4-atom Ta cluster on CH3-terminated Si(111), with one CH3 per top-layer Si atom, most favorable adsorption geometry found, cluster unreacted with the surface; r²SCAN+rVV10 (remark: this method missed its lab check; rests on an intact structure that is metastable against reacting with the surface); energy per atom relative to the bulk metal 4.09 eV; Eb/n relative to isolated gas-phase atoms (positive = bound) 4.22 eV; binding energy relative to separate adsorbed clusters of 2 and 2 atoms (positive if bound) 6.95 eV
2-atom rhodium cluster on an unsupported MoS2 monolayer with one out of 16 upper-layer S atoms missing, most favorable adsorption geometry found, cluster unreacted with the surface; r²SCAN+rVV10 (remark: this method missed its lab check); energy per atom relative to the bulk metal 1.67 eV; Eb/n relative to isolated gas-phase atoms (positive = bound) 4.12 eV
5-atom Mo nanocluster on the (101) face of α-cristobalite SiO2 carrying 2.4 Me3SiO groups/nm² and 2.4 OH groups/nm², most favorable adsorption geometry found, cluster unreacted with the surface; GGA-PBEsol (remark: the same calculation in r2SCAN+rVV10 missed its lab check; may include a change of the surface itself; an atom lies within the surface; rests on an intact structure that is metastable against reacting with the surface); energy per atom relative to the bulk metal 3.24 eV; Eb/n relative to isolated gas-phase atoms (positive = bound) 3.88 eV; binding energy relative to separate adsorbed clusters of 3 and 2 atoms (positive if bound) 5.29 eV